Simulation summary

pristine Pt(111), C atom (in C5O5W; bonded to O and W, and to Pt of the surface; one of 3 alike) of the adsorbed product of the step W(CO)6 → W(CO)5* + CO*, adsorbed at a surface density of 0.94 × 10¹⁴ per cm² by r²SCAN+rVV10 (remark: the program warned about the relaxation's electronic state; the product may have lower forms) => length of the C–O bond 1.17 Å, length of the C–W bond 2.14 Å, adsorbate–surface C–Pt bond length 2.14 Å, z coordinate relative to the highest non-hydrogen atom of the slab without adsorbate 2.4 Å
clean C54-TiSi2(001), C atom (bonded to O and Mo, and to Ti of the surface) of intact adsorbed Mo(CO)6, adsorbed at a surface density of 0.64 × 10¹⁴ per cm² by r²SCAN+rVV10 (remark: the thin slab distorts; the surface is metastable, as it has a lower form; at best metastable, as a reacted form is lower) => length of the C–O bond 1.20 Å, length of the C–Mo bond 2.00 Å, adsorbate–surface C–Ti bond length 2.38 Å, z coordinate relative to the highest non-hydrogen atom of the slab without adsorbate 2.1 Å